DFT results

| formula | space group | case | theory | result |
|---|---|---|---|---|
| orthorhombic La3Si2 | #71 | - | r2SCAN | spectral width of the hyperbolic regime 0.00 eV; interband ε2 averaged over 800–2500 nm 30 |
| tetragonal ZrTi2Ga2 | #127 | - | r2SCAN | highest spin moment in any atom-centred sphere 0.75 μ_B |
| monoclinic Sc4RuTe | #11 | - | r2SCAN | interband ε2 averaged over 800–2500 nm 32 |
| NaTlReCl6 | P-31c | - | r2SCAN+rVV10 shifted to the HSE06 gap | direct optical absorption onset E_onset at 1 μm⁻¹ 2.90 eV; calculated blueshift of the absorption onset from the bandgap 0.09 eV; direct optical absorption onset E_onset at 10 μm⁻¹ 3.07 eV; direct absorption coefficient at 589 nm 0.00 per μm; theoretical maximum power conversion efficiency of a 0.5 μm thick solar cell from direct absorption 4.8 % |
| rhombohedral Cs4AgSb2Cl12 | #166 | 121Sb Mössbauer parameters | r2SCAN+rVV10 | δ(Sb) relative to InSb -7.75 mm/s; Mössbauer quadrupole coupling of antimony 1.42 mm/s; Sb-site Vzz -3.23 ×10²¹ V/m²; Sb-site field-gradient asymmetry parameter 0.00 |
| monoclinic Ca2MnVO6 | #11 | - | r2SCAN+U | distance between the nearest vanadium and oxygen atoms 1.84 Å; distance between the nearest manganese and oxygen atoms 1.90 Å; distance between the nearest calcium and oxygen atoms 2.32 Å |
| tetragonal Sc4Rh3Pd | #123 | - | r2SCAN | 3d-projected electron count per Sc site in the occupied bands 1.8; band center ε_3d − EF of occupied Sc states -2.72 eV; 4d-projected electron count per Rh site in the occupied bands 8.4; band center ε_4d − EF of occupied Rh states -2.98 eV; 4d-projected electron count per Pd site in the occupied bands 9.3; band center ε_4d − EF of occupied Pd states -3.78 eV |
| MoAl5 | R-3c | - | r2SCAN | worst-axis ρ0λ 22.6 ×10⁻¹⁶ Ω m² |